DFT results

cobalt platinum nickel silicide Co₂PtNiSi₄ [Pm, monoclinic], (010) biaxial strain, ε = -1%
functional: vdW-DF-C09
near-Fermi-level density of states (DOS, window half-width ≈ 0.2 eV): 0.279 states/eV per atom
strain energy E_s: 0.982 meV atom⁻¹
half-trace of the in-plane stress tensor (compression negative): -1.835 GPa

intermetallic MnCo₂ [P3̄m1, trigonal], -1% uniaxial strain parallel to [11̄00]
functional: DFT (PBEsol)
near-Fermi-level density of states (DOS, window half-width ≈ 0.2 eV): 1.535 states/eV per atom
mean carrier speed at the Fermi energy: 2.861 10⁵ m/s
strain energy E_s: 1.420 meV atom⁻¹
σ_uniaxial (tensile > 0): -4.541 GPa

lithium lanthanum antimonide LiLaSb₂ [P4/nmm, tetragonal], (001) biaxial strain, ε = -1.5%
functional: DFT (PBE)
remark: doubtful
near-Fermi-level density of states (DOS, window half-width ≈ 0.2 eV): 0.163 states/eV per atom

ordered Hf₀.₈Ti₀.₂N [I4/mmm, tetragonal]
functional: DFT (PBE)
near-Fermi-level density of states (DOS, window half-width ≈ 0.2 eV): 0.349 states/eV per atom

α-Zr [P63/mmc], +1.5% biaxial strain in the (10-10) plane
functional: DFT (PBE)
near-Fermi-level density of states (DOS, window half-width ≈ 0.2 eV): 1.065 states/eV per atom
half-trace of the in-plane stress tensor (compression negative): 2.379 GPa

KSn2PCl6 [P4/mmm], on the lattice of RbSn2PCl6
functional: WC
near-Fermi-level density of states (DOS, window half-width ≈ 0.2 eV): 1.381 states/eV per atom

hafnium titanium carbide HfTiC [R3m, rhombohedral]
functional: DFT (LDA)
near-Fermi-level density of states (DOS, window half-width ≈ 0.2 eV): 0.571 states/eV per atom
mean carrier speed at the Fermi energy: 3.254 10⁵ m/s

ordered In₀.₅Ga₀.₅As [R3̄m, rhombohedral]
functional: r2SCAN+rVV10
near-Fermi-level density of states (DOS, window half-width ≈ 0.2 eV): 0.522 states/eV per atom

SrVP2 [I4/mmm]
functional: TPSS
near-Fermi-level density of states (DOS, window half-width ≈ 0.2 eV): 0.580 states/eV per atom

RuCu2Al [R-3m]
functional: DFT (PBEsol)
near-Fermi-level density of states (DOS, window half-width ≈ 0.2 eV): 0.624 states/eV per atom

Ca2Pd2Ge [Fdd2], +1% biaxial strain in the (100) plane
functional: DFT (PBE)
near-Fermi-level density of states (DOS, window half-width ≈ 0.2 eV): 0.344 states/eV per atom

NiPTe₃ [C2/m, monoclinic]
functional: PBE+D2
near-Fermi-level density of states (DOS, window half-width ≈ 0.2 eV): 0.644 states/eV per atom

hafnium tungsten titanium carbide HfWTi₃C₅ [R3m, rhombohedral], +2% uniaxial strain parallel to [0001]
functional: DFT (PBEsol)
near-Fermi-level density of states (DOS, window half-width ≈ 0.2 eV): 0.217 states/eV per atom
strain energy E_s: 5.685 meV atom⁻¹
σ_uniaxial (tensile > 0): 8.936 GPa

titanium zirconium molybdenum silicide Ti₂ZrMoSi₄ [Pm, monoclinic]
functional: DFT (PBEsol)
near-Fermi-level density of states (DOS, window half-width ≈ 0.2 eV): 0.566 states/eV per atom

ordered TaSi₀.₅Ge₀.₅ [Pmm2, orthorhombic]
functional: DFT (PBE)
near-Fermi-level density of states (DOS, window half-width ≈ 0.2 eV): 0.368 states/eV per atom
mean carrier speed at the Fermi energy: 6.732 10⁵ m/s
G_Hill: 53.00 GPa
E_Hill: 144.3 GPa
ν_H: 0.361
polycrystalline longitudinal sound velocity: 4.582 km/s

tantalum niobium vanadium carbide TaNb₂VC₂ [Cm, monoclinic], +2.4% uniaxial strain parallel to [100]
functional: SCAN
near-Fermi-level density of states (DOS, window half-width ≈ 0.2 eV): 0.319 states/eV per atom

VSi4C5 [Imm2], on the lattice of NbSi4C5
functional: DFT (PBE)
near-Fermi-level density of states (DOS, window half-width ≈ 0.2 eV): 0.295 states/eV per atom
spin polarization near E_F: 98.61 %
maximum local spin moment: 1.116 Bohr magnetons

intermetallic Pd₃Au₅ [I4/mmm, tetragonal]
functional: vdW-DF-C09
near-Fermi-level density of states (DOS, window half-width ≈ 0.2 eV): 0.425 states/eV per atom

intermetallic EuCaBi [I4/mmm, tetragonal]
functional: DFT (PBEsol)
remark: doubtful
near-Fermi-level density of states (DOS, window half-width ≈ 0.2 eV): 0.732 states/eV per atom
spin polarization near E_F: 50.58 %

intermetallic LuYIn₄Ga₂ [Pmm2, orthorhombic]
functional: DFT (PBE)
near-Fermi-level density of states (DOS, window half-width ≈ 0.2 eV): 0.399 states/eV per atom

ordered IrNiSi₀.₅Ge₁.₅ [Pm, monoclinic]
functional: TPSS
remark: doubtful: the k-mesh, or the interpolation on it, may be too coarse
near-Fermi-level density of states (DOS, window half-width ≈ 0.2 eV): 0.311 states/eV per atom

Au4Li [R-3m]
functional: PW91
near-Fermi-level density of states (DOS, window half-width ≈ 0.2 eV): 0.281 states/eV per atom

Co2OSeI2 [P4mm]
functional: DFT (LDA)
near-Fermi-level density of states (DOS, window half-width ≈ 0.2 eV): 0.944 states/eV per atom
spin polarization near E_F: -48.96 %
maximum local spin moment: 1.033 Bohr magnetons

intermetallic Co₅Mo₃ [R32, rhombohedral]
functional: DFT (PBEsol)
remark: doubtful
near-Fermi-level density of states (DOS, window half-width ≈ 0.2 eV): 1.295 states/eV per atom

indium aluminum telluride InAlTe₃ [R3̄, rhombohedral]
functional: SCAN
remark: doubtful
near-Fermi-level density of states (DOS, window half-width ≈ 0.2 eV): 0.015 states/eV per atom

B2 ZnAu [Pm-3m]
functional: DFT (r2SCAN)
near-Fermi-level density of states (DOS, window half-width ≈ 0.2 eV): 0.227 states/eV per atom
mean carrier speed at the Fermi energy: 15.24 10⁵ m/s

Mn₃Ni₃AsP₂ [P6̄, hexagonal], (0001) biaxial strain, ε = +1.2%
functional: rev-vdW-DF2
near-Fermi-level density of states (DOS, window half-width ≈ 0.2 eV): 0.669 states/eV per atom
spin polarization near E_F: -64.73 %
maximum local spin moment: 2.304 Bohr magnetons

rock-salt HgS [Fm-3m], on the lattice of CdS
functional: DFT (LDA)
near-Fermi-level density of states (DOS, window half-width ≈ 0.2 eV): 0.449 states/eV per atom
mean carrier speed at the Fermi energy: 6.225 10⁵ m/s

lanthanum rhodium arsenide LaRhAs [I4₁md, tetragonal], [110] axis strained by +3%, remaining dimensions unchanged
functional: DFT (PBEsol)
near-Fermi-level density of states (DOS, window half-width ≈ 0.2 eV): 0.565 states/eV per atom
strain energy E_s: 8.482 meV atom⁻¹
σ_uniaxial (tensile > 0): 4.208 GPa

intermetallic WNb₂ [P3̄m1, trigonal], (0001) biaxial strain, ε = +1%
functional: DFT (PBE)
near-Fermi-level density of states (DOS, window half-width ≈ 0.2 eV): 0.932 states/eV per atom
strain energy E_s: 1.785 meV atom⁻¹
half-trace of the in-plane stress tensor (compression negative): 1.618 GPa

cobalt copper silicide CoCuSi₂ [Pmc2₁, orthorhombic], (001) biaxial strain, ε = +2.25%
functional: DFT (LDA)
near-Fermi-level density of states (DOS, window half-width ≈ 0.2 eV): 0.329 states/eV per atom

HgGaTe2 [P-6m2], on the lattice of InGaTe2
functional: PBE+D3(BJ)
near-Fermi-level density of states (DOS, window half-width ≈ 0.2 eV): 0.466 states/eV per atom